We ran r2SCAN+U on CaYTi2O6 (space group Pc) and found that its electrons per atom (filled shells, Y 4d) is 1.2, its band centre from the valence band top (filled shells, Y 4d) is -5.59 eV, its electrons per atom (filled shells, Ti 3d) is 2.0, its band centre from the valence band top (filled shells, Ti 3d) is -4.93 eV, its electrons per atom (filled shells, O 2p) is 5.0 and its band centre from the valence band top (filled shells, O 2p) is -5.01 eV.

When NaCeClF4 (space group C2/m) is calculated with DFT (r2SCAN), the electrons per atom (filled shells, Ce 5d) is 1.2, the band centre from the valence band top (filled shells, Ce 5d) is -3.77 eV, the electrons per atom (filled shells, Ce 4f) is 0.8, the band centre from the valence band top (filled shells, Ce 4f) is -2.46 eV, the electrons per atom (filled shells, Cl 3p) is 5.3 and the band centre from the valence band top (filled shells, Cl 3p) is -0.96 eV.

When Ba5Ru2O9Br2 (space group P6_3/mmc) is calculated with DFT (r2SCAN), the electrons per atom (filled shells, Br 4p) is 5.8 and the band centre from the valence band top (filled shells, Br 4p) is -2.70 eV.

When Ti2Pt2GaSb (space group I-42d) is calculated with DFT (r2SCAN), the electrons per atom (filled shells, Ga 4p) is 2.6, the band centre from the valence band top (filled shells, Ga 4p) is -2.41 eV, the electrons per atom (filled shells, Sb 5s) is 1.6, the band centre from the valence band top (filled shells, Sb 5s) is -10.13 eV, the electrons per atom (filled shells, Sb 5p) is 3.7 and the band centre from the valence band top (filled shells, Sb 5p) is -3.73 eV.

We ran DFT (r2SCAN) on wolframite indium niobate and found that its electrons per atom (filled shells, O 2p) is 4.9 and its band centre from the valence band top (filled shells, O 2p) is -2.03 eV.

When Sc4MgAgIn2 (space group R-3m) is calculated with DFT (r2SCAN), the electrons per atom (filled shells, Sc 3d) is 1.9, the band centre from the Fermi level (filled shells, Sc 3d) is -1.55 eV, the electrons per atom (filled shells, Ag 4d) is 9.7, the band centre from the Fermi level (filled shells, Ag 4d) is -5.28 eV, the electrons per atom (filled shells, In 5s) is 1.3 and the band centre from the Fermi level (filled shells, In 5s) is -6.13 eV.

When Rh3In2Sn2 (space group R-3m) is calculated with DFT (r2SCAN), the electrons per atom (filled shells, Sn 5s) is 1.3, the band centre from the Fermi level (filled shells, Sn 5s) is -8.58 eV, the electrons per atom (filled shells, Sn 5p) is 2.5 and the band centre from the Fermi level (filled shells, Sn 5p) is -4.36 eV.

We ran DFT (r2SCAN) on Co2PdSn4 (space group R-3m) and found that its electrons per atom (filled shells, Sn 5p) is 2.6 and its band centre from the Fermi level (filled shells, Sn 5p) is -3.41 eV.

When Zr5AsP4 (space group Immm) is calculated with DFT (r2SCAN), the electrons per atom (filled shells, P 3p) is 3.8 and the band centre from the Fermi level (filled shells, P 3p) is -4.20 eV.

We ran r2SCAN+U on Rb2PdPu3O12 (space group R-3) and found that its electrons per atom (filled shells, Pu 5f) is 4.8, its band centre from the valence band top (filled shells, Pu 5f) is -1.99 eV, its electrons per atom (filled shells, O 2p) is 4.5 and its band centre from the valence band top (filled shells, O 2p) is -2.77 eV.

We ran DFT (r2SCAN) on GdZnSbO (space group P4/nmm) and found that its electrons per atom (filled shells, Sb 5s) is 1.7, its band centre from the valence band top (filled shells, Sb 5s) is -9.70 eV, its electrons per atom (filled shells, Sb 5p) is 4.4, its band centre from the valence band top (filled shells, Sb 5p) is -2.92 eV, its electrons per atom (filled shells, O 2p) is 4.8 and its band centre from the valence band top (filled shells, O 2p) is -4.91 eV.

When BaNi2Ga3 (space group Cmcm) is calculated with DFT (r2SCAN), the electrons per atom (filled shells, Ga 4p) is 2.5 and the band centre from the Fermi level (filled shells, Ga 4p) is -3.19 eV.

When Co(H2PO2)Cl·H2O (space group Pbca) is calculated with r2SCAN+U+rVV10, the electrons per atom (filled shells, Co 3d) is 7.2, the band centre from the valence band top (filled shells, Co 3d) is -2.28 eV, the electrons per atom (filled shells, H 1s) is 0.7, the band centre from the valence band top (filled shells, H 1s) is -5.53 eV, the electrons per atom (filled shells, P 3p) is 1.9 and the band centre from the valence band top (filled shells, P 3p) is -5.65 eV.

We ran DFT (r2SCAN) on NbSi (space group Cmcm) and found that its electrons per atom (filled shells, Nb 4d) is 4.5, its band centre from the Fermi level (filled shells, Nb 4d) is -2.94 eV, its electrons per atom (filled shells, Si 3p) is 2.7 and its band centre from the Fermi level (filled shells, Si 3p) is -4.61 eV.

When BaPdBi (space group P-6m2) is calculated with r2SCAN+rVV10, the electrons per atom (filled shells, Bi 6p) is 4.1 and the band centre from the Fermi level (filled shells, Bi 6p) is -1.96 eV.

We ran r2SCAN+U on CoPO4·H2O (space group C2/c) and found that its electrons per atom (filled shells, Co 3d) is 6.7, its band centre from the valence band top (filled shells, Co 3d) is -4.74 eV, its electrons per atom (filled shells, H 1s) is 0.4, its band centre from the valence band top (filled shells, H 1s) is -7.45 eV, its electrons per atom (filled shells, P 3p) is 1.0 and its band centre from the valence band top (filled shells, P 3p) is -5.01 eV.